{"compound": "Re diffusion along the Mo(110)/Ti-terminated TiN(111) coincidence interface", "system": "matched at 14:13 surface cells, rotated by 0.8°, TiN strained by 0.2% and -2.7%", "method": "PBEsol", "remark": "the same calculation in r2SCAN missed its lab check; an idealized interface; may depend on the cell's width", "Em of the Re interstitial/interstitialcy along [-111] [eV]": 0.68, "Em of the Re interstitial/interstitialcy along [1-12] [eV]": 0.68}